Computed values

compound & space group & system & method & remark & result & experiment \\
\hline
BiSbSeTe$_{2}$ & Cm & - & r²SCAN & doubtful: it includes the strain energy of another functional's geometry & formation energy -0.22 eV atom⁻¹ & - \\
NbW & Pm$\bar{3}$m & - & PBEsol & - & average volume per atom 16.5 Å^3/atom & - \\
alpha-germanium telluride & - & - & PW91 & without LO-TO splitting & highest-frequency Γ mode without LO–TO splitting 138 1/cm & highest zone-centre phonon 122 cm⁻¹ (rhombohedral, A1 mode, Raman) \\
C$_{3}$GeSi$_{8}$ & Cm & - & PBE & - & formation energy 0.37 eV atom⁻¹ & - \\
AgAl$_{2}$Cu & P4mm & constrained to the AgCuIn$_{2}$ lattice & PBE+SOC & - & density of electronic states g(E) within roughly 0.2 eV on either side of the Fermi level 0.429 states/eV per atom & - \\
HfGeO$_{4}$ (hafnium germanate) & I4$_{1}$/a & +1.5% (001) biaxial strain & PET-OMAD-S+D3(BJ) (machine-learned potential) & - & E(ε) − E(0) 6.794 meV atom⁻¹; mean in-plane stress (negative in compression) 7.075 GPa & - \\
BaO$_{9}$Sr$_{2}$Zr$_{3}$ & P4/mmm & - & PBEsol & doubtful & hole eff. mass (directional harmonic avg.) 1.462 m0 & - \\
rock salt zinc oxide & Fm$\bar{3}$m & -0.5% (001) biaxial strain & PBEsol & - & lowest ω$_{opt}$(Γ) (< 0 if imaginary) 212.5 1/cm & - \\
Ce3HfO8 & P4/mmm & at 4.5 GPa & PBE & doubtful & hole eff. mass (directional harmonic avg.) 1.472 m0 & - \\
BaO$_{6}$PbTi$_{2}$ & Pmm2 & -0.8% (010) biaxial strain & HSE06 & - & theoretical band gap E$_{g}$ 3.17 eV & - \\
Bi$_2$RuAlO$_6$ & #12 & - & LDA & doubtful & highest spin moment of any atom 0.000 μ_B & - \\
MnS$_{2}$Zn & Cm & - & mBJ & doubtful & hole eff. mass (directional harmonic avg.) 1.225 m0 & - \\